With r2SCAN, we obtain for a Zn-on-Al substitution (site 3 of 4) in Ti2TaAl9 (space group P-1) (1-in-18 replacement) a substitution energy of 0.52 eV.

With TM, we obtain for Pb7S3Se4 (space group C2/m) (remark: doubtful: it includes the strain energy of another functional's geometry) an E_f of -0.57 eV atom⁻¹.

Calculations on an As-on-Ge substitution (site 4 of 12) in ordered Ge0.75Si0.25 (space group R3m) (1-in-36 replacement) with HSE06 (remark: doubtful: it includes the strain energy of another functional's geometry) yield a substitution energy of 0.78 eV.

Calculations on Ti6CrMn3Ir2 (space group Amm2) with PET-OMat-S (machine-learned potential) yield an average volume per atom of 14.0 Å³ per atom.